## gas-phase electron-impact dissociative ionization e + CrO2Cl(NH2) → CrOCl(NH2)⁺ + O + 2e
ωB97M-V//ωB97X-D3(BJ) results
remark: not checked against measurements; unsure, as CCSD(T) disagrees; the double hybrid and the other functionals disagree; spin-contaminated
thermochemical threshold energy at 0 K: 13.19 eV

## gaseous CClBr2I⁺, doublet, rearranged, cation of: dibromochloroiodomethane
ωB97X-D3(BJ) results
remark: the ion is at best metastable
Hirshfeld charge on the C atom: -0.02 e
Hirshfeld charge on the Cl atom: 0.11 e
least positive Hirshfeld charge on one Br atom: 0.14 e
most positive Hirshfeld charge on one Br atom: 0.27 e
Hirshfeld charge on the I atom: 0.50 e
Hirshfeld spin population on the C atom: 0.02

## the gas-phase dissociation IrOBr → IrBr + O
ωB97M-V//ωB97X-D3(BJ) results
remark: not checked against measurements; unsure, as CCSD(T) disagrees
bond dissociation energy at 0 K: 4.81 eV

## gas-phase dissociation MnCp(OH)⁻ → MnCp⁻ + OH
ωB97M-V//ωB97X-D3(BJ) results
remark: not checked against measurements
dissociation energy at 0 K: 3.88 eV